Calculated properties

* PdAuCu3 (C2/c): r2SCAN+SOC (remark: doubtful: it includes the strain energy of another functional's geometry) E_form -0.1 eV atom⁻¹
* AgCuI4Mg (Ama2): DFT (PBEsol) E_form -0.7 eV atom⁻¹
* Sb2SnSrZn (Cmc2_1): DFT-LDA (remark: doubtful: it includes the strain energy of another functional's geometry) E_form -0.4 eV atom⁻¹
* AsBrTe (C2/m): r2SCAN+rVV10 E_form -0.3 eV atom⁻¹
* CoGe2Ni3Si2 (Pm): MACE-MPA-0 (machine-learned potential) E_form -0.4 eV atom⁻¹
* Al4Ni2Ru (R3m): HSE06 hybrid DFT (remark: doubtful: it includes the strain energy of another functional's geometry) E_form -0.2 eV atom⁻¹
* GeInSb (P6_3mc): r2SCAN meta-GGA E_form 0.1 eV atom⁻¹
* SrCa3Cu4 (P3m1): optB88-vdW (remark: doubtful: it includes the strain energy of another functional's geometry) E_form -0.2 eV atom⁻¹
* Pb2V (Fddd): SevenNet-l3i5 (machine-learned potential) E_form 0.3 eV atom⁻¹
* InScSeTe2 (R-3m), R-3m ordering, 33% unlike pairs: MACE-MPA-0 (machine-learned potential) (remark: doubtful: it includes the strain energy of another functional's geometry) E_form -0.8 eV atom⁻¹
* fluorite-type germanium(IV) oxide: TM (remark: doubtful: it includes the strain energy of another functional's geometry) E_form -1.1 eV atom⁻¹; vs measured: GeO2 (phase not stated): formation enthalpy = -2 eV/atom (298 K)
* Mg2SnSiN4 (I-4): PBEsol+D3 E_form -1.0 eV atom⁻¹